{"formula": "orthorhombic Hg₃Zn₂Te₅", "sg": "Imm2", "xc": "Stillinger-Weber (force field)", "θ_D from elastic constants [K]": 161.6}